Simulation summary

According to DFT-r2SCAN, InAg3O2 in Cmme has a density of states within about 0.4 eV of the Fermi energy of 0.109 states/eV per atom.
At the HSEsol level, Hf2BiKO6 in Amm2 (at 15 GPa) shows a calculated bandgap of 5.15 eV.
At the DFT-PBEsol level, Zn2MgSe3 in Pmm2 (remark: doubtful: it includes the strain energy of another functional's geometry) shows an E_form of -0.83 eV atom⁻¹.
At the PET-OMat-S (machine-learned potential) level, Ni3Au in R-3m shows a shear modulus (VRH average) of 59.07 GPa, a VRH Young's modulus of 159.7 GPa, a second-order elastic constant C11 of 278.7 GPa, a second-order elastic constant C12 of 157.9 GPa, a second-order elastic constant C13 of 116.4 GPa and a second-order elastic constant C33 of 276.3 GPa.
At the DFT-PBE level, spinel In2CdO4 (+1.5% [110] uniaxial strain) shows a calculated bandgap of 0.86 eV.
According to DFT-PBEsol, ZrSiC2 in R3m (+1.6% [0001] uniaxial strain) has a harmonic average of the effective mass of holes over crystal directions of 0.774 mₑ, a strain energy of 3.215 meV per atom and a σ (uniaxial, tension positive) of 4.956 GPa.
According to DFT-PBE, B2NP in R3m has a V/N of 8.9 Å³ per atom.
According to PET-OMat-S (machine-learned potential), SnTiBa2O6 in P4/mmm (ε = +4.5% along [110], all other strain components zero) has a strain energy of 22.02 meV per atom and a σ (uniaxial, tension positive) of 10.76 GPa.